Computed values

a single Ru adatom on bare C54-TiSi2(001) / rev-vdW-DF2 (remark: the same calculation in r2SCAN+rVV10 missed its lab check on barriers; the adatom is metastable, as it's lower once it enters or rearranges the surface; it may sink or react before it hops; probably depends on the cell's size; the thin slab distorts; the surface is metastable, as it has a lower form) / activation energy for adatom hopping along the easiest direction: 0.441 eV / ΔE_hop, second easiest direction: 0.497 eV
zinc blende AlN with Er on 16.7% of the cation sites, stress-free, one quasi-random Al40Er8N48 cell / DFT (PBEsol) (remark: not checked against measurements) / ΔE vs. wurtzite (B4): 73.2 meV per formula unit
tetragonal RhIn3 in P42/mnm, r2SCAN-optimized geometry / r²SCAN + spin-orbit coupling + Boltzmann transport with a constant mean free path (remark: the same calculation in r2SCAN missed its lab check) / effective carrier density derived from the magnitude of the averaged Hall coefficient at 295 K: 1.87 ×10²² cm⁻³ / 295 K Hall mobility per nm of MFP: 0.799 cm2/V·s
O interstitial in amorphous Ga-Zn-O (Ga:Zn = 1:1), peroxide site, bond lengths at q = 0: O(1)–Ga 1.88 Å, O(1)–Zn 1.99 Å, O(2)–Zn 1.98 and 1.98 Å / DFT (r2SCAN) (remark: a learned potential made the glass; not checked against measurements, and a related check on crystals missed; one site in one model) / transition level ε(0/2-) measured from the VBM: 0.55 eV